Calculated properties

Calculations on sulvanite-type copper tantalum selenide (temperature: 600, doping: 20) with r2SCAN yield a ratio of the best axis's power factor to that of a mix of grains, with holes of 1.00.
Calculations on PbCsSb (space group Imm2) (temperature: 600, doping: 20) with r2SCAN yield a ratio of the best axis's power factor to that of a mix of grains, with holes of 2.99.
With r2SCAN, we obtain for CuRbTe (space group Pmma) a ratio of the best axis's power factor to that of a mix of grains, with holes of 2.28.
Calculations on LiBaP (space group P63/mmc) (temperature: 600, doping: 20) with r2SCAN yield a ratio of the best axis's power factor to that of a mix of grains, with holes of 1.07.